According to SevenNet-0 (machine-learned potential), Nb₂W₃ (C2/m) has a frequency of the lowest Γ-point optical mode (negative values denote imaginary frequencies) of 65.06 cm^-1.
According to MACE-MPA-0 (machine-learned potential), MgHf₂O₅ (Cmcm) has a frequency of the lowest Γ-point optical mode (negative values denote imaginary frequencies) of 61.41 cm^-1.
According to EAM (force field), W₄Ag (I4/mmm) has a frequency of the lowest Γ-point optical mode (negative values denote imaginary frequencies) of 105.4 cm^-1.
At the LDA level, CdZn₂SSe₂ (Cm) shows a frequency of the lowest Γ-point optical mode (negative values denote imaginary frequencies) of 52.99 cm^-1.